With r2SCAN+D3(BJ), we obtain for SbGaSe2Te (space group R3m) (at 2 GPa) (remark: doubtful: the average over energy may be far from the value at the Fermi level itself, and can even change the other way) a density of states within about 0.2 eV of the Fermi energy of 0.240 states/eV per atom.

With vdW-DF-cx, we obtain for orthorhombic FePt2Pd (space group Pmmm, No. 47) a density of states within about 0.2 eV of the Fermi energy of 0.944 states/eV per atom, a Fermi velocity averaged over the Fermi surface of 3.655 10⁵ m/s, a spin polarisation near the Fermi level of -3.49 % and a largest atomic spin magnetic moment of 3.106 μ_B.

Calculations on monoclinic Ba4PtSI2 (space group P2/m, No. 10) with mBEEF yield a density of states within about 0.2 eV of the Fermi energy of 0.613 states/eV per atom.

Calculations on monoclinic Sc2Zr3Co2 (space group C2/m, No. 12) with r²SCAN yield a density of states within about 0.2 eV of the Fermi energy of 1.082 states/eV per atom.

With HSE, we obtain for CaFeCoC2 (space group I-4m2) a density of states within about 0.2 eV of the Fermi energy of 0.194 states/eV per atom, a Voigt–Reuss–Hill shear modulus of 87.08 GPa, a VRH Young's modulus of 218.0 GPa, a C11 of 424.7 GPa, a C12 of 93.23 GPa and a C13 of 45.57 GPa.

With HISS, we obtain for tetragonal ZrTiNbSb (space group I4/mmm, No. 139) a density of states within about 0.2 eV of the Fermi energy of 0.465 states/eV per atom.

With MS0, we obtain for tetragonal Sr2RhCdN (space group P4/mmm, No. 123) (using the Sr2RhZnN cell parameters) a density of states within about 0.2 eV of the Fermi energy of 0.358 states/eV per atom.

With mBEEF, we obtain for Y4AlSb5 (space group I4/m) a density of states within about 0.2 eV of the Fermi energy of 0.270 states/eV per atom.

With r2SCAN+SOC, we obtain for tetragonal Pt5ZnSi (space group P4/mmm, No. 123) (remark: doubtful) a density of states within about 0.2 eV of the Fermi energy of 0.581 states/eV per atom.

Calculations on tetragonal YTi2Co3 (space group P4/mmm, No. 123) (using the YHf2Co3 cell parameters) with EV93 (remark: doubtful) yield a density of states within about 0.2 eV of the Fermi energy of 0.585 states/eV per atom.

With vdW-DF3-opt1, we obtain for monoclinic CuAg2O (space group C2/m, No. 12) a density of states within about 0.2 eV of the Fermi energy of 0.272 states/eV per atom.

With GGA-PBEsol, we obtain for rhombohedral V4TiC5 (space group R-3m, No. 166) (P = 6 GPa) a density of states within about 0.2 eV of the Fermi energy of 0.410 states/eV per atom.

With rSCAN, we obtain for tetragonal HfMn2P2 (space group I4/mmm, No. 139) a density of states within about 0.2 eV of the Fermi energy of 0.649 states/eV per atom.

Calculations on trigonal AgCo4Ni3 (space group P3m1, No. 156) with AM05 yield a density of states within about 0.2 eV of the Fermi energy of 1.071 states/eV per atom, a spin polarisation near the Fermi level of -67.39 % and a largest atomic spin magnetic moment of 1.646 μ_B.

Calculations on VSe2 (space group R3m) (at 0.5 GPa) with TM yield a density of states within about 0.2 eV of the Fermi energy of 0.309 states/eV per atom, a Fermi velocity averaged over the Fermi surface of 1.856 10⁵ m/s, a spin polarisation near the Fermi level of -47.14 % and a largest atomic spin magnetic moment of 0.921 μ_B.

With optB88-vdW, we obtain for V6RhPd (space group Pm-3) a density of states within about 0.2 eV of the Fermi energy of 1.225 states/eV per atom.